Task: estimate the r²SCAN result for a missing nitrogen atom paired with substitutional germanium on the silicon site in β-silicon nitride (space group P63/m) (charge state -3, at the N site coordinated by 3 Si at 1.73–1.74 Å) (remark: such values missed their lab check).
Answer: initial-state N 1s core-level shift (CLS) in binding energy vs. pristine bulk, mean over 2 atoms 2.2 Å from the defect centre -2.83 eV, N 1s binding energy shift relative to defect-free bulk in the initial-state approximation (single atom 2.5 Å from the defect centre) -3.50 eV, N 1s binding energy shift relative to defect-free bulk in the initial-state approximation (single atom 3.2 Å from the defect centre) -1.76 eV, initial-state N 1s core-level shift (CLS) in binding energy vs. pristine bulk, mean over 2 atoms 3.3 Å from the defect centre -1.41 eV, N 1s binding energy shift relative to defect-free bulk in the initial-state approximation (single atom 3.5 Å from the defect centre) -1.39 eV and initial-state N 1s core-level shift (CLS) in binding energy vs. pristine bulk, mean over 2 atoms 3.6 Å from the defect centre -1.30 eV